{"formula": "ThSiTe", "sg": "P4/nmm, #129", "xc": "r²SCAN+rVV10", "formation energy from the elements [eV atom⁻¹]": -0.99}